At the HSE06+rVV10 on r2SCAN+rVV10 geometries level, one Re atom on suspended single-layer 1H-MoS2 containing one Mo vacancy (remark: the same calculation in r2SCAN+rVV10 missed its lab check) shows a most favourable site energy, adatom on the perfect sheet taken as zero of -12.65 eV.
At the RPBE on r2SCAN+rVV10 geometries level, one rhenium atom on a free-standing graphene sheet with a single carbon vacancy (remark: the same calculation in r2SCAN+rVV10 missed its lab check) shows a most favourable site energy, adatom on the perfect sheet taken as zero of -7.94 eV and an energy relative to an adatom on the pristine sheet at the transition state for passing through of -4.12 eV.
At the HSE06+rVV10 on r2SCAN+rVV10 geometries level, one Re atom on free-standing single-layer h-BN with a one-ring hole of six atoms, mono-H-terminated at its 6 rim atoms (remark: the same calculation in r2SCAN+rVV10 missed its lab check; the path didn't fully converge) shows an energy relative to an adatom on the pristine sheet at the transition state for passing through of 0.32 eV.
According to RPBE on r2SCAN+rVV10 geometries, one Re atom on free-standing monolayer 1H-WSe2 with two Se vacancies, one in each face and as close as they can be (remark: the same calculation in r2SCAN+rVV10 missed its lab check) has a most favourable site energy, adatom on the perfect sheet taken as zero of -3.43 eV and an energy relative to an adatom on the pristine sheet at the transition state for passing through of -2.01 eV.